Computed values

Within GFN1-xTB (tight binding), Ga₂AlAs₃ in No. 119 is found to have a shear modulus (Hill average) of 29.02 GPa, a Young's modulus (Hill average) of 74.84 GPa, a Poisson's ratio (Hill average) of 0.289, a Vickers hardness (empirical estimate) of 4.383 GPa, a longitudinal speed of sound in a polycrystal of 4.583 km/s and a transverse speed of sound in a polycrystal of 2.495 km/s.
AuAlN₂ in No. 160 was studied in PBE, where its density of states within about 0.2 eV of the Fermi level equals 0.607 states/eV per atom and its mean Fermi velocity equals 2.804 10⁵ m/s.
RuCoNi₂Si₈ in No. 10 ((001) plane strained biaxially by -1%) was studied in LDA, where its calculated band gap equals 0.0 eV.
Within PET-MAD-S 1.6 (machine-learned potential), W₃MoO₁₂ in No. 75 (remark: without LO-TO splitting) is found to have a highest zone-center phonon frequency of 1026 cm⁻¹.
Within PBE, a sheet of SnGeSe2 (remark: doubtful: the k-points may have missed a band edge, or a crossing of bands) is found to have a mean electron effective mass of 1.12 electron masses.
Ho3Ni7C2 in R-3m was studied in PBE, where its formation energy equals -0.3 eV per atom.
Within MACE-MPA-0 (machine-learned potential), SmBCO (Ba₂SmCu₃O₇) ((001) plane strained biaxially by -1.2%) is found to have a mean in-plane stress, positive in tension of -3.289 GPa.
Hf₃ZrSe₈ in No. 12 ((100) plane strained biaxially by +2%) was studied in r²SCAN+D3(BJ), where its longest distance from Hf to its first shell of neighbours equals 2.682 Å and its strain normal to the (100) plane equals -0.930 %.